1. CrTiVTe4 in Cm, wavelength: 633, thickness: 10: DFT (r2SCAN) mean absorption cross section per unit volume of a small sphere in water at wavelengths from 400 to 700 nm 11.6 μm² per μm³, mean absorption cross section per unit volume of a small sphere in water at wavelengths from 700 to 1350 nm 5.8 μm² per μm³, avg. imaginary dielectric constant from band-to-band transitions (800–2500 nm) 13.9
2. CdI2-type HfTe2: r2SCAN+rVV10 mean absorption cross section per unit volume of a small sphere in water at wavelengths from 400 to 700 nm 19.4 μm² per μm³
3. Mn2Nb in P63/mmc, No. 194: DFT (r2SCAN) mean absorption cross section per unit volume of a small sphere in water at wavelengths from 400 to 700 nm 11.0 μm² per μm³
4. WC-type ZrSe: DFT (r2SCAN) mean absorption cross section per unit volume of a small sphere in water at wavelengths from 400 to 700 nm 14.1 μm² per μm³
5. Ti3SiN2 in P63/mmc, No. 194, wavelength: 633, thickness: 10: DFT (PBEsol) mean absorption cross section per unit volume of a small sphere in water at wavelengths from 400 to 700 nm 18.3 μm² per μm³, mean absorption cross section per unit volume of a small sphere in water at wavelengths from 700 to 1350 nm 2.7 μm² per μm³, avg. imaginary dielectric constant from band-to-band transitions (800–2500 nm) 58.4
6. TiSe5 in Cmcm: DFT (r2SCAN) mean absorption cross section per unit volume of a small sphere in water at wavelengths from 400 to 700 nm 14.9 μm² per μm³
7. ZnNi2O3(O2) in C2/m: DFT (r2SCAN) mean absorption cross section per unit volume of a small sphere in water at wavelengths from 400 to 700 nm 15.9 μm² per μm³
8. VPuSi3 in P63/mmc, No. 194: DFT (r2SCAN) mean absorption cross section per unit volume of a small sphere in water at wavelengths from 400 to 700 nm 9.8 μm² per μm³
9. Bi2SnPd6 in Pnma, No. 62, wavelength: 633, thickness: 10: r2SCAN+rVV10 mean absorption cross section per unit volume of a small sphere in water at wavelengths from 400 to 700 nm 18.9 μm² per μm³, mean absorption cross section per unit volume of a small sphere in water at wavelengths from 700 to 1350 nm 4.8 μm² per μm³, avg. imaginary dielectric constant from band-to-band transitions (800–2500 nm) 47.3
10. L21 AlHfCo2: DFT (r2SCAN) mean absorption cross section per unit volume of a small sphere in water at wavelengths from 400 to 700 nm 10.7 μm² per μm³
11. Ti3Al in P63/mmc, wavelength: 633, thickness: 10: DFT (PBEsol) mean absorption cross section per unit volume of a small sphere in water at wavelengths from 400 to 700 nm 11.8 μm² per μm³, mean absorption cross section per unit volume of a small sphere in water at wavelengths from 700 to 1350 nm 4.6 μm² per μm³, avg. imaginary dielectric constant from band-to-band transitions (800–2500 nm) 50.0
12. V2Ti2AlN3 in P63/mmc, No. 194: DFT (r2SCAN) mean absorption cross section per unit volume of a small sphere in water at wavelengths from 400 to 700 nm 14.0 μm² per μm³